With r2SCAN, we obtain for the CoFe$_{5}$B$_{2}$(001) surface (space group Pmn2$_{1}$) a surface energy of 2.5 J/m². Calculations on the Ga$_{2}$BeHf(101) surface (space group P4/mmm) with PBEsol yield a surface energy of 1.8 J/m². Calculations on the (102) surface of trifluorosulfonium tetrafluoroborate ((SF$_{3}$)(BF$_{4}$)) (space group Pnma) with r2SCAN yield a surface energy of 0.1 J/m². Calculations on the (10-11) surface of CaCu2Al (space group R-3m) with r2SCAN yield a surface energy of 1.0 J/m². Calculations on the Hf$_{4}$C$_{3}$N(100) surface (space group Pm$\bar{3}$m) with r2SCAN yield a surface energy of 1.8 J/m². With r2SCAN, we obtain for the Pd$_{3}$LiH$_{4}$(120) surface (space group Pbam) a surface energy of 0.8 J/m². With r²SCAN+rVV10, we obtain for the Sn$_{2}$Na$_{2}$Rb$_{2}$Sb$_{2}$BrCl(0001) surface (space group R3m) (remark: may be polar) a surface energy of 0.4 J/m². Calculations on the VTlCl$_{6}$(133) surface (space group C2/c) with r²SCAN+rVV10 yield a surface energy of 0.2 J/m². Calculations on the (10-10) surface of WO3 (space group P6) with r2SCAN yield a surface energy of 0.5 J/m². Calculations on the Sn$_{4}$BiPTe$_{4}$(10$\bar{1}$4) surface (space group R3m) with r2SCAN yield a surface energy of 0.3 J/m². With r2SCAN, we obtain for the BeB$_{2}$C$_{2}$(100) surface (space group Pbcn) a surface energy of 0.9 J/m². With r2SCAN, we obtain for the HfGeBr$_{3}$Cl$_{3}$(10$\bar{1}$1) surface (space group R3) (remark: perhaps lowered by a distortion) a surface energy of 0.1 J/m². With r2SCAN, we obtain for the Pb$_{6}$TeO$_{12}$(0001) surface (space group R3) a surface energy of 0.5 J/m². Calculations on the (221) surface of Li7Cu3AlGe4 (space group P-43m) with r²SCAN+rVV10 yield a surface energy of 1.1 J/m². Calculations on the InCo$_{4}$CuSe$_{8}$(111) surface (space group F$\bar{4}$3m) (nonmagnetic calculation) with r2SCAN (remark: may be polar) yield a surface energy of 0.8 J/m². Calculations on the SnHfO$_{4}$(211) surface (space group P2$_{1}$/c) with r2SCAN yield a surface energy of 1.5 J/m².